Relaxed structures from a DFT study of Ge on Fe's site in Fe (Im-3m)

They can include metastable forms and reference structures, such as a clean host or a free molecule. Learned potentials proposed many of the starting structures, and made any amorphous part.

A periodic cell (Fe127Ge, net moment 283 μB), relaxed in RPBE:
128
Lattice="0 11.4422 0 11.4422 0 0 0 0 -11.4422" pbc="T T T"
Fe 0.001 0 -11.436
Fe 4.293 1.431 -10.014
Fe 7.15 1.431 -10.014
Fe 1.452 1.451 -10.035
Fe 9.992 1.451 -10.035
Fe 1.431 4.293 -10.014
Fe 4.293 4.293 -10.017
Fe 7.15 4.293 -10.016
Fe 10.013 4.293 -10.014
Fe 1.431 7.15 -10.014
Fe 4.293 7.15 -10.017
Fe 7.15 7.15 -10.017
Fe 10.013 7.15 -10.014
Fe 1.452 9.992 -10.035
Fe 4.293 10.012 -10.014
Fe 7.15 10.012 -10.014
Fe 9.992 9.992 -10.035
Ge 0 0 -8.584
Fe 2.853 0 -8.584
Fe 5.722 0 -8.584
Fe 8.59 0 -8.584
Fe 0.001 2.853 -8.584
Fe 2.866 2.866 -8.584
Fe 5.722 2.865 -8.584
Fe 8.577 2.866 -8.583
Fe 0.001 5.722 -8.584
Fe 2.865 5.721 -8.584
Fe 5.722 5.721 -8.584
Fe 8.579 5.721 -8.584
Fe 0.001 8.59 -8.584
Fe 2.866 8.577 -8.583
Fe 5.722 8.578 -8.584
Fe 8.577 8.577 -8.584
Fe 4.293 1.431 -7.153
Fe 7.15 1.431 -7.153
Fe 1.431 4.293 -7.153
Fe 4.293 4.293 -7.151
Fe 7.15 4.293 -7.151
Fe 10.013 4.293 -7.153
Fe 1.431 7.15 -7.153
Fe 4.293 7.15 -7.151
Fe 7.15 7.15 -7.151
Fe 10.013 7.15 -7.153
Fe 4.293 10.012 -7.153
Fe 7.15 10.012 -7.153
Fe 1.451 1.451 -7.133
Fe 9.992 1.451 -7.132
Fe 1.452 9.991 -7.133
Fe 9.992 9.991 -7.133
Fe 0 0 -5.731
Fe 2.866 0 -5.718
Fe 5.722 0 -5.719
Fe 8.577 0 -5.718
Fe 0.001 2.866 -5.718
Fe 2.868 2.868 -5.716
Fe 5.722 2.866 -5.718
Fe 8.575 2.868 -5.716
Fe 0.001 5.721 -5.719
Fe 2.866 5.721 -5.718
Fe 5.722 5.721 -5.724
Fe 8.577 5.721 -5.718
Fe 0.001 8.577 -5.718
Fe 2.868 8.575 -5.716
Fe 5.722 8.577 -5.718
Fe 8.575 8.575 -5.716
Fe 1.431 1.431 -4.291
Fe 4.293 1.433 -4.291
Fe 7.15 1.433 -4.291
Fe 10.012 1.431 -4.291
Fe 1.434 4.293 -4.291
Fe 4.296 4.296 -4.288
Fe 7.147 4.296 -4.288
Fe 10.01 4.293 -4.291
Fe 1.434 7.15 -4.291
Fe 4.296 7.147 -4.288
Fe 7.147 7.147 -4.288
Fe 10.01 7.15 -4.291
Fe 1.431 10.012 -4.291
Fe 4.293 10.01 -4.291
Fe 7.15 10.01 -4.291
Fe 10.012 10.012 -4.291
Fe 0.001 0 -2.862
Fe 2.865 0 -2.862
Fe 5.722 0 -2.862
Fe 8.578 0 -2.862
Fe 0.001 2.865 -2.862
Fe 2.866 2.866 -2.862
Fe 5.722 2.86 -2.862
Fe 8.577 2.866 -2.862
Fe 0.001 5.721 -2.862
Fe 2.86 5.721 -2.862
Fe 5.722 5.721 -2.862
Fe 8.583 5.721 -2.862
Fe 0.001 8.578 -2.862
Fe 2.866 8.577 -2.862
Fe 5.722 8.583 -2.862
Fe 8.577 8.577 -2.862
Fe 1.431 1.431 -1.434
Fe 4.293 1.433 -1.434
Fe 7.15 1.433 -1.434
Fe 10.012 1.431 -1.434
Fe 1.434 4.293 -1.434
Fe 4.296 4.296 -1.437
Fe 7.147 4.296 -1.437
Fe 10.01 4.293 -1.434
Fe 1.434 7.15 -1.434
Fe 4.296 7.147 -1.437
Fe 7.147 7.147 -1.437
Fe 10.01 7.15 -1.434
Fe 1.431 10.012 -1.434
Fe 4.293 10.01 -1.434
Fe 7.15 10.01 -1.434
Fe 10.013 10.012 -1.434
Fe 2.866 0 -0.007
Fe 5.722 0 -0.006
Fe 8.577 0 -0.007
Fe 0.001 2.866 -0.007
Fe 2.868 2.868 -0.009
Fe 5.722 2.866 -0.007
Fe 8.575 2.868 -0.009
Fe 0.001 5.721 -0.006
Fe 2.866 5.721 -0.007
Fe 5.722 5.721 -0.001
Fe 8.577 5.721 -0.007
Fe 0.001 8.577 -0.007
Fe 2.868 8.575 -0.009
Fe 5.722 8.577 -0.007
Fe 8.575 8.575 -0.009

A periodic cell (Fe127Ge, net moment 284 μB), relaxed in RPBE:
128
Lattice="0 11.4422 0 11.4422 0 0 0 0 -11.4422" pbc="T T T"
Fe 0 0 -11.435
Fe 5.721 5.721 -11.441
Fe 4.293 1.43 -10.012
Fe 7.149 1.43 -10.012
Fe 1.45 1.45 -10.032
Fe 9.992 1.45 -10.032
Fe 1.43 4.293 -10.012
Fe 4.293 4.293 -10.014
Fe 7.149 4.293 -10.014
Fe 10.012 4.293 -10.012
Fe 1.43 7.149 -10.012
Fe 4.293 7.149 -10.014
Fe 7.149 7.149 -10.014
Fe 10.012 7.149 -10.012
Fe 1.45 9.992 -10.032
Fe 4.293 10.012 -10.012
Fe 7.149 10.012 -10.012
Fe 9.992 9.992 -10.032
Ge 0 0 -8.582
Fe 2.853 0 -8.582
Fe 5.721 0 -8.582
Fe 8.589 0 -8.582
Fe 0 2.853 -8.582
Fe 2.866 2.866 -8.582
Fe 5.721 2.864 -8.582
Fe 8.576 2.866 -8.582
Fe 0 5.721 -8.582
Fe 2.864 5.721 -8.582
Fe 5.721 5.721 -8.582
Fe 8.578 5.721 -8.582
Fe 0 8.589 -8.582
Fe 2.866 8.576 -8.582
Fe 5.721 8.578 -8.582
Fe 8.576 8.576 -8.582
Fe 4.293 1.43 -7.151
Fe 7.149 1.43 -7.151
Fe 1.43 4.293 -7.151
Fe 10.012 4.293 -7.151
Fe 1.43 7.149 -7.151
Fe 10.012 7.149 -7.151
Fe 4.293 10.012 -7.151
Fe 7.149 10.012 -7.151
Fe 1.45 1.45 -7.131
Fe 9.992 1.45 -7.131
Fe 4.293 4.293 -7.149
Fe 7.149 4.293 -7.149
Fe 4.293 7.149 -7.149
Fe 7.149 7.149 -7.149
Fe 1.45 9.992 -7.131
Fe 9.992 9.992 -7.131
Fe 0 0 -5.728
Fe 2.866 0 -5.716
Fe 5.721 0 -5.718
Fe 8.576 0 -5.716
Fe 0 2.866 -5.716
Fe 2.867 2.867 -5.714
Fe 5.721 2.866 -5.716
Fe 8.575 2.867 -5.714
Fe 0 5.721 -5.718
Fe 2.866 5.721 -5.716
Fe 5.721 5.721 -5.723
Fe 8.577 5.721 -5.716
Fe 0 8.576 -5.716
Fe 2.867 8.575 -5.714
Fe 5.721 8.577 -5.716
Fe 8.575 8.575 -5.714
Fe 1.43 1.43 -4.289
Fe 4.293 1.433 -4.289
Fe 7.149 1.433 -4.289
Fe 10.012 1.43 -4.289
Fe 1.433 4.293 -4.289
Fe 4.296 4.296 -4.286
Fe 7.146 4.296 -4.286
Fe 10.01 4.293 -4.289
Fe 1.433 7.149 -4.289
Fe 4.296 7.146 -4.286
Fe 7.146 7.146 -4.286
Fe 10.01 7.149 -4.289
Fe 1.43 10.012 -4.289
Fe 4.293 10.01 -4.289
Fe 7.149 10.01 -4.289
Fe 10.012 10.012 -4.289
Fe 0 0 -2.861
Fe 2.864 0 -2.861
Fe 5.721 0 -2.861
Fe 8.578 0 -2.861
Fe 0 2.864 -2.861
Fe 2.866 2.866 -2.861
Fe 5.721 2.859 -2.861
Fe 8.577 2.866 -2.861
Fe 0 5.721 -2.861
Fe 2.859 5.721 -2.861
Fe 5.721 5.721 -2.861
Fe 8.583 5.721 -2.861
Fe 0 8.578 -2.861
Fe 2.866 8.577 -2.861
Fe 5.721 8.583 -2.861
Fe 8.577 8.577 -2.861
Fe 1.43 1.43 -1.432
Fe 4.293 1.433 -1.432
Fe 7.149 1.433 -1.432
Fe 10.012 1.43 -1.432
Fe 1.433 4.293 -1.432
Fe 4.296 4.296 -1.435
Fe 7.146 4.296 -1.435
Fe 10.01 4.293 -1.432
Fe 1.433 7.149 -1.432
Fe 4.296 7.146 -1.435
Fe 7.146 7.146 -1.435
Fe 10.01 7.149 -1.432
Fe 1.43 10.012 -1.432
Fe 4.293 10.01 -1.432
Fe 7.149 10.01 -1.432
Fe 10.012 10.012 -1.432
Fe 2.866 0 -0.005
Fe 5.721 0 -0.003
Fe 8.576 0 -0.005
Fe 0 2.866 -0.005
Fe 2.867 2.867 -0.007
Fe 5.721 2.866 -0.005
Fe 8.575 2.867 -0.007
Fe 0 5.721 -0.003
Fe 2.866 5.721 -0.005
Fe 8.577 5.721 -0.005
Fe 0 8.576 -0.005
Fe 2.867 8.575 -0.007
Fe 5.721 8.577 -0.005
Fe 8.575 8.575 -0.007

A periodic cell (Fe127Ge, net moment 265.3 μB), relaxed in PBEsol:
128
Lattice="0 11.1466 0 11.1466 0 0 0 0 -11.1466" pbc="T T T"
Fe 0 0 -11.136
Fe 1.416 1.416 -9.776
Fe 4.183 1.395 -9.755
Fe 6.963 1.395 -9.755
Fe 9.73 1.416 -9.776
Fe 1.395 4.183 -9.755
Fe 4.182 4.182 -9.755
Fe 6.965 4.182 -9.755
Fe 9.752 4.183 -9.755
Fe 1.395 6.963 -9.755
Fe 4.182 6.965 -9.755
Fe 6.965 6.965 -9.755
Fe 9.752 6.963 -9.755
Fe 1.416 9.73 -9.776
Fe 9.73 9.73 -9.776
Fe 4.183 9.752 -9.755
Fe 6.963 9.752 -9.755
Ge 0 0 -8.36
Fe 2.776 0 -8.36
Fe 5.573 0 -8.36
Fe 8.37 0 -8.36
Fe 0 2.776 -8.36
Fe 2.793 2.793 -8.36
Fe 5.573 2.788 -8.36
Fe 8.354 2.793 -8.36
Fe 0 5.573 -8.36
Fe 2.788 5.573 -8.36
Fe 5.573 5.573 -8.36
Fe 8.359 5.573 -8.36
Fe 0 8.37 -8.36
Fe 2.793 8.354 -8.36
Fe 5.573 8.359 -8.36
Fe 8.354 8.354 -8.36
Fe 4.183 1.395 -6.965
Fe 6.963 1.395 -6.965
Fe 1.395 4.183 -6.965
Fe 4.182 4.182 -6.965
Fe 6.965 4.182 -6.965
Fe 9.752 4.183 -6.965
Fe 1.395 6.963 -6.965
Fe 4.182 6.965 -6.965
Fe 6.965 6.965 -6.965
Fe 9.752 6.963 -6.965
Fe 4.183 9.752 -6.965
Fe 6.963 9.752 -6.965
Fe 1.416 1.416 -6.944
Fe 9.73 1.416 -6.944
Fe 1.416 9.73 -6.944
Fe 9.73 9.73 -6.944
Fe 0 0 -5.584
Fe 2.793 0 -5.567
Fe 5.573 0 -5.572
Fe 8.354 0 -5.567
Fe 0 2.793 -5.567
Fe 2.79 2.79 -5.57
Fe 5.573 2.788 -5.572
Fe 8.356 2.79 -5.57
Fe 0 5.573 -5.572
Fe 2.788 5.573 -5.572
Fe 5.573 5.573 -5.571
Fe 8.359 5.573 -5.572
Fe 0 8.354 -5.567
Fe 2.79 8.356 -5.57
Fe 5.573 8.359 -5.572
Fe 8.356 8.356 -5.57
Fe 1.395 1.395 -4.177
Fe 4.182 1.395 -4.178
Fe 6.965 1.395 -4.178
Fe 9.752 1.395 -4.177
Fe 1.395 4.182 -4.178
Fe 4.183 4.183 -4.177
Fe 6.964 4.183 -4.177
Fe 9.751 4.182 -4.178
Fe 1.395 6.965 -4.178
Fe 4.183 6.964 -4.177
Fe 6.964 6.964 -4.177
Fe 9.751 6.965 -4.178
Fe 1.395 9.752 -4.177
Fe 4.182 9.751 -4.178
Fe 6.965 9.751 -4.178
Fe 9.752 9.752 -4.177
Fe 0 0 -2.787
Fe 2.788 0 -2.787
Fe 5.573 0 -2.787
Fe 8.359 0 -2.787
Fe 0 2.788 -2.787
Fe 2.788 2.788 -2.787
Fe 5.573 2.789 -2.787
Fe 8.359 2.788 -2.787
Fe 0 5.573 -2.787
Fe 2.789 5.573 -2.787
Fe 5.573 5.573 -2.787
Fe 8.358 5.573 -2.787
Fe 0 8.359 -2.787
Fe 2.788 8.359 -2.787
Fe 5.573 8.358 -2.787
Fe 8.359 8.359 -2.787
Fe 1.395 1.395 -1.397
Fe 4.182 1.395 -1.395
Fe 6.965 1.395 -1.395
Fe 9.752 1.395 -1.397
Fe 1.395 4.182 -1.395
Fe 4.183 4.183 -1.396
Fe 6.964 4.183 -1.396
Fe 9.751 4.182 -1.395
Fe 1.395 6.965 -1.395
Fe 4.183 6.964 -1.396
Fe 6.964 6.964 -1.396
Fe 9.751 6.965 -1.395
Fe 1.395 9.752 -1.397
Fe 4.182 9.751 -1.395
Fe 6.965 9.751 -1.395
Fe 9.752 9.752 -1.397
Fe 2.793 0 -0.006
Fe 5.573 0 -0.001
Fe 8.354 0 -0.006
Fe 0 2.793 -0.006
Fe 2.79 2.79 -0.004
Fe 5.573 2.788 -0.001
Fe 8.356 2.79 -0.004
Fe 0 5.573 -0.001
Fe 2.788 5.573 -0.001
Fe 5.573 5.573 -0.002
Fe 8.359 5.573 -0.001
Fe 0 8.354 -0.006
Fe 2.79 8.356 -0.004
Fe 5.573 8.359 -0.001
Fe 8.356 8.356 -0.004
